Relaxed structures from a DFT study of CH2CNH adsorbed on Ni/Si-terminated NiSi(010) (axes b < a < c)

They can include metastable forms and reference structures, such as a clean host or a free molecule. Learned potentials proposed many of the starting structures, and made any amorphous part.

A slab (C2H3NNi40Si40), relaxed in rev-vdW-DF2 with the first 32 atoms held:
86
Lattice="11.2008 0 0 -5.6004 10.3126 0 0 0 22.5" pbc="T T F"
Ni 1.742 0.04 6
Ni 7.342 0.04 6
Si -0.473 0.931 6
Si 5.128 0.931 6
Ni 1.058 2.618 6
Ni 6.659 2.618 6
Si 3.273 3.509 6
Si 8.873 3.509 6
Ni 1.742 5.196 6
Ni 7.343 5.196 6
Si -0.473 6.087 6
Si 5.128 6.087 6
Ni 1.058 7.774 6
Ni 6.659 7.774 6
Si -2.328 8.666 6
Si 3.273 8.666 6
Si 2.328 1.647 7.682
Si 7.928 1.647 7.682
Ni -1.058 2.538 7.682
Ni 4.542 2.538 7.682
Si 0.473 4.225 7.682
Si 6.073 4.225 7.682
Ni -1.742 5.117 7.682
Ni 3.858 5.117 7.682
Si -3.273 6.803 7.682
Si 2.328 6.803 7.682
Ni -1.058 7.695 7.682
Ni 4.542 7.695 7.682
Si 0.473 9.382 7.682
Si 6.073 9.382 7.682
Ni -1.742 10.273 7.682
Ni 3.858 10.273 7.682
Si -0.463 0.953 9.325
Ni 1.061 2.625 9.34
Ni 6.642 2.625 9.341
Si 3.263 3.518 9.346
Si 5.154 6.092 9.34
Ni 1.041 7.785 9.331
Si -2.324 8.681 9.347
Si 3.229 8.672 9.321
Ni 1.757 0.047 9.362
Ni 7.323 0.047 9.373
Si 5.126 0.907 9.372
Si 8.858 3.526 9.35
Ni 1.734 5.212 9.392
Ni 7.355 5.214 9.369
Si -0.471 6.079 9.353
Ni 6.682 7.792 9.394
Ni 4.515 7.712 10.949
Si 2.355 1.618 11.031
Si 7.909 1.664 11.028
Ni -1.101 2.54 11.014
Ni 4.534 2.524 11.007
Si 0.446 4.181 11.019
Si 6.048 4.213 11.022
Ni 3.867 5.134 11.003
Si 2.333 6.865 11.049
Ni -1.064 7.683 10.998
Si 6.007 9.429 10.992
Ni 3.845 10.308 10.962
Ni -1.715 5.131 11.086
Si -3.236 6.805 11.082
Si 0.514 9.303 11.108
Ni -1.7 10.241 11.111
Ni 1.053 2.617 12.548
Ni 1.76 5.209 12.464
Ni 6.579 7.849 12.485
Ni 1.676 0.076 12.551
Ni 7.388 0.093 12.591
Ni 6.653 2.669 12.588
Si 3.187 3.471 12.63
Ni 7.311 5.222 12.56
Si 5.195 6.08 12.62
Si -0.462 0.901 12.685
Si 5.247 0.926 12.658
Si 8.78 3.49 12.674
Si -0.337 6.085 12.668
Si -2.466 8.652 12.694
Si 3.318 8.706 12.655
Ni 1.216 7.823 12.786
C -0.507 7.313 14.104
N -1.581 8.184 14.152
C 0.652 7.505 14.861
H -1.651 8.758 14.995
H 1.316 6.667 15.076
H 0.733 8.374 15.522

A slab (C2H3NNi40Si40), relaxed in rev-vdW-DF2 with the first 32 atoms held:
86
Lattice="11.2008 0 0 -5.6004 10.3126 0 0 0 22.5" pbc="T T F"
Ni 1.742 0.04 6
Ni 7.342 0.04 6
Si -0.473 0.931 6
Si 5.128 0.931 6
Ni 1.058 2.618 6
Ni 6.659 2.618 6
Si 3.273 3.509 6
Si 8.873 3.509 6
Ni 1.742 5.196 6
Ni 7.343 5.196 6
Si -0.473 6.087 6
Si 5.128 6.087 6
Ni 1.058 7.774 6
Ni 6.659 7.774 6
Si -2.328 8.666 6
Si 3.273 8.666 6
Si 2.328 1.647 7.682
Si 7.928 1.647 7.682
Ni -1.058 2.538 7.682
Ni 4.542 2.538 7.682
Si 0.473 4.225 7.682
Si 6.073 4.225 7.682
Ni -1.742 5.117 7.682
Ni 3.858 5.117 7.682
Si -3.273 6.803 7.682
Si 2.328 6.803 7.682
Ni -1.058 7.695 7.682
Ni 4.542 7.695 7.682
Si 0.473 9.382 7.682
Si 6.073 9.382 7.682
Ni -1.742 10.273 7.682
Ni 3.858 10.273 7.682
Ni 6.64 2.615 9.342
Si 3.257 3.523 9.334
Si 8.824 3.501 9.315
Si -0.431 6.126 9.298
Ni 1.076 7.8 9.34
Ni 1.739 0.046 9.387
Ni 7.347 0.034 9.386
Si -0.458 0.903 9.352
Si 5.121 0.9 9.373
Ni 1.071 2.614 9.386
Ni 1.762 5.216 9.354
Ni 7.32 5.217 9.36
Si 5.109 6.109 9.369
Ni 6.637 7.795 9.356
Si 3.304 8.648 9.389
Si -2.319 8.717 9.358
Ni -1.061 2.521 10.939
Ni -1.741 5.152 10.859
Si 7.993 1.663 11.002
Ni 4.533 2.53 10.964
Si 6.05 4.226 11.023
Si 0.39 4.264 10.96
Si -3.246 6.851 10.981
Ni -1.079 7.722 10.995
Si 0.485 9.355 11.047
Si 2.355 1.627 11.086
Ni 3.874 5.127 11.066
Si 2.314 6.799 11.058
Si 6.039 9.316 11.069
Ni 3.862 10.238 11.052
Ni 4.489 7.641 11.17
Ni -1.672 10.3 11.184
Ni 7.337 0.125 12.547
Ni 0.961 2.682 12.495
Ni 7.475 5.22 12.453
Ni 1.594 5.253 12.531
Ni 1.721 0.031 12.567
Ni 6.869 2.752 12.558
Si 3.08 3.554 12.566
Ni 6.667 7.721 12.593
Ni 0.983 7.769 12.586
Si -0.397 0.887 12.65
Si 5.301 1.123 12.709
Si 9.043 3.589 12.682
Si -0.564 6.028 12.679
Si -2.423 8.594 12.687
Si 3.103 8.643 12.725
Si 5.3 5.883 12.809
C 4.372 3.502 13.954
N 5.08 2.376 14.148
C 4.698 4.821 14.482
H 3.801 5.382 14.793
H 5.707 2.339 14.962
H 5.497 4.864 15.237

A slab (C2H3NNi40Si40), relaxed in rev-vdW-DF2 with the first 32 atoms held:
86
Lattice="11.2008 0 0 -5.6004 10.3126 0 0 0 22.5" pbc="T T F"
Ni 1.742 0.04 6
Ni 7.342 0.04 6
Si -0.473 0.931 6
Si 5.128 0.931 6
Ni 1.058 2.618 6
Ni 6.659 2.618 6
Si 3.273 3.509 6
Si 8.873 3.509 6
Ni 1.742 5.196 6
Ni 7.343 5.196 6
Si -0.473 6.087 6
Si 5.128 6.087 6
Ni 1.058 7.774 6
Ni 6.659 7.774 6
Si -2.328 8.666 6
Si 3.273 8.666 6
Si 2.328 1.647 7.682
Si 7.928 1.647 7.682
Ni -1.058 2.538 7.682
Ni 4.542 2.538 7.682
Si 0.473 4.225 7.682
Si 6.073 4.225 7.682
Ni -1.742 5.117 7.682
Ni 3.858 5.117 7.682
Si -3.273 6.803 7.682
Si 2.328 6.803 7.682
Ni -1.058 7.695 7.682
Ni 4.542 7.695 7.682
Si 0.473 9.382 7.682
Si 6.073 9.382 7.682
Ni -1.742 10.273 7.682
Ni 3.858 10.273 7.682
Ni 1.756 0.045 9.339
Si -0.436 0.942 9.325
Si 5.133 0.951 9.342
Si 8.873 3.526 9.334
Ni 1.758 5.199 9.342
Ni 7.346 5.197 9.333
Si 5.14 6.095 9.345
Si 3.254 8.669 9.347
Ni 7.332 0.053 9.39
Ni 1.075 2.633 9.363
Ni 6.651 2.631 9.36
Si 3.281 3.49 9.374
Si -0.461 6.108 9.355
Ni 1.049 7.794 9.373
Ni 6.667 7.79 9.393
Si -2.329 8.65 9.353
Si 7.982 1.694 11.004
Ni -1.048 2.564 10.985
Si 0.488 4.237 11.03
Si 6.051 4.202 11.027
Ni -1.702 5.117 11.021
Ni 3.874 5.106 11.007
Si -3.261 6.741 11.023
Si 2.353 6.786 11.024
Ni 4.53 7.7 11.012
Si 6.049 9.428 11.038
Ni -1.741 10.263 10.98
Ni 3.884 10.297 10.972
Si 2.308 1.611 11.078
Ni 4.503 2.51 11.112
Ni -1.095 7.706 11.1
Si 0.428 9.391 11.068
Ni 7.393 0.109 12.488
Ni 1.083 7.803 12.547
Ni 6.635 7.789 12.474
Ni 1.036 2.678 12.59
Ni 6.705 2.654 12.557
Ni 1.752 5.237 12.588
Ni 7.339 5.189 12.566
Si 5.205 6.044 12.647
Si -2.501 8.708 12.624
Si 3.194 8.662 12.623
Ni 1.631 0.105 12.676
Si 5.227 0.909 12.698
Si -0.476 0.967 12.667
Si 3.179 3.504 12.688
Si 8.849 3.475 12.701
Si -0.372 6.064 12.667
N -2.339 9.739 14.093
C 4.314 0.354 14.274
H -2.755 9.404 14.97
C 4.656 0.832 15.486
H 5.47 1.55 15.589
H 4.135 0.531 16.4

A slab (C2H3NNi40Si40), relaxed in rev-vdW-DF2 with the first 32 atoms held:
86
Lattice="11.2008 0 0 -5.6004 10.3126 0 0 0 22.5" pbc="T T F"
Ni 1.742 0.04 6
Ni 7.342 0.04 6
Si -0.473 0.931 6
Si 5.128 0.931 6
Ni 1.058 2.618 6
Ni 6.659 2.618 6
Si 3.273 3.509 6
Si 8.873 3.509 6
Ni 1.742 5.196 6
Ni 7.343 5.196 6
Si -0.473 6.087 6
Si 5.128 6.087 6
Ni 1.058 7.774 6
Ni 6.659 7.774 6
Si -2.328 8.666 6
Si 3.273 8.666 6
Si 2.328 1.647 7.682
Si 7.928 1.647 7.682
Ni -1.058 2.538 7.682
Ni 4.542 2.538 7.682
Si 0.473 4.225 7.682
Si 6.073 4.225 7.682
Ni -1.742 5.117 7.682
Ni 3.858 5.117 7.682
Si -3.273 6.803 7.682
Si 2.328 6.803 7.682
Ni -1.058 7.695 7.682
Ni 4.542 7.695 7.682
Si 0.473 9.382 7.682
Si 6.073 9.382 7.682
Ni -1.742 10.273 7.682
Ni 3.858 10.273 7.682
Ni 7.366 0.046 9.348
Si 5.18 0.946 9.304
Si 3.25 3.539 9.318
Ni 7.36 5.197 9.339
Si -0.459 6.081 9.349
Si -2.366 8.655 9.329
Ni 1.719 0.05 9.374
Si -0.487 0.943 9.364
Ni 1.033 2.63 9.357
Ni 6.684 2.641 9.353
Si 8.897 3.496 9.38
Ni 1.739 5.21 9.361
Si 5.13 6.108 9.362
Ni 1.076 7.78 9.393
Ni 6.644 7.789 9.372
Si 3.284 8.664 9.368
Ni 4.541 2.567 10.923
Ni -1.731 10.29 10.897
Si 2.376 1.691 10.977
Si 0.456 4.185 11.047
Si 6.076 4.243 11.017
Ni -1.722 5.097 11.033
Ni 3.891 5.119 11.031
Si -3.246 6.774 11.023
Ni -1.072 7.681 10.985
Si 0.408 9.408 10.99
Si 7.921 1.628 11.065
Ni -1.093 2.507 11.141
Si 2.363 6.788 11.072
Ni 4.512 7.717 11.098
Si 6.052 9.387 11.074
Ni 3.868 10.277 11.056
Ni 1.859 0.111 12.489
Ni 1.028 7.838 12.494
Ni 6.713 7.802 12.545
Ni 7.152 0.123 12.564
Ni 1.112 2.619 12.568
Ni 6.585 2.649 12.553
Ni 1.763 5.179 12.558
Ni 7.337 5.228 12.588
Si -0.358 6.059 12.63
Si -2.363 8.651 12.622
Si -0.341 0.857 12.741
Si 5.003 0.97 12.667
Si 3.261 3.431 12.687
Si 8.735 3.484 12.696
Si 5.23 6.086 12.656
Si 3.12 8.773 12.7
N 10.252 0.182 14.247
C 3.8 9.397 14.365
H 10.678 0.502 15.122
C 3.414 8.853 15.544
H 2.741 7.997 15.562
H 3.757 9.245 16.506

A slab (C2H3NNi40Si40), relaxed in rev-vdW-DF2 with the first 32 atoms held:
86
Lattice="11.2008 0 0 -5.6004 10.3126 0 0 0 22.5" pbc="T T F"
Ni 1.742 0.04 6
Ni 7.342 0.04 6
Si -0.473 0.931 6
Si 5.128 0.931 6
Ni 1.058 2.618 6
Ni 6.659 2.618 6
Si 3.273 3.509 6
Si 8.873 3.509 6
Ni 1.742 5.196 6
Ni 7.343 5.196 6
Si -0.473 6.087 6
Si 5.128 6.087 6
Ni 1.058 7.774 6
Ni 6.659 7.774 6
Si -2.328 8.666 6
Si 3.273 8.666 6
Si 2.328 1.647 7.682
Si 7.928 1.647 7.682
Ni -1.058 2.538 7.682
Ni 4.542 2.538 7.682
Si 0.473 4.225 7.682
Si 6.073 4.225 7.682
Ni -1.742 5.117 7.682
Ni 3.858 5.117 7.682
Si -3.273 6.803 7.682
Si 2.328 6.803 7.682
Ni -1.058 7.695 7.682
Ni 4.542 7.695 7.682
Si 0.473 9.382 7.682
Si 6.073 9.382 7.682
Ni -1.742 10.273 7.682
Ni 3.858 10.273 7.682
Ni 1.727 0.056 9.348
Si 5.165 0.939 9.319
Si 3.263 3.514 9.343
Si -0.439 6.088 9.318
Ni 1.074 7.788 9.333
Si -2.361 8.674 9.306
Ni 7.365 0.061 9.369
Si -0.489 0.944 9.373
Ni 1.057 2.626 9.392
Ni 6.662 2.634 9.352
Si 8.853 3.494 9.353
Ni 1.754 5.201 9.367
Ni 7.33 5.197 9.383
Si 5.125 6.093 9.358
Ni 6.63 7.791 9.366
Si 3.297 8.678 9.382
Ni -1.062 7.7 10.947
Ni -1.723 10.252 10.936
Si 2.379 1.638 11.042
Ni 4.529 2.519 10.986
Si 0.421 4.225 11.025
Ni -1.725 5.117 10.953
Ni 3.88 5.121 11.034
Si -3.215 6.845 10.975
Si 2.334 6.8 11.043
Si 0.483 9.345 10.993
Si 6.051 9.387 11.044
Si 7.866 1.685 11.133
Ni -1.103 2.538 11.072
Si 6.06 4.183 11.072
Ni 4.509 7.699 11.119
Ni 3.864 10.304 11.088
Si 5.217 0.845 12.535
Ni 1.127 2.681 12.544
Ni 1.678 5.237 12.533
Ni 7.419 5.283 12.456
Ni 6.714 7.809 12.537
Ni 1.793 0.049 12.558
Ni 7.31 0.038 12.574
Ni 1.013 7.79 12.567
Si -0.317 0.94 12.664
Si 8.753 3.517 12.69
Si 3.269 3.576 12.698
Si -0.473 6.069 12.654
Si 5.239 6.074 12.669
Si -2.337 8.616 12.67
Si 3.152 8.637 12.704
Ni 6.544 2.698 12.813
C 4.588 3.902 14.085
N 4.793 5.26 14.219
C 5.384 2.971 14.752
H 4.993 1.972 14.949
H 5.425 5.501 14.994
H 6.115 3.33 15.486
